Computed values

K7P3 in P63/mmc by HSE06 -> calculated energy band gap 0.55 eV
CsCl-type CsAu by r2SCANh -> calculated energy band gap 1.62 eV [experimental value: optical gap = 2.5 eV (strong excitonic absorption threshold, weaker absorption at lower energies, optical absorption)]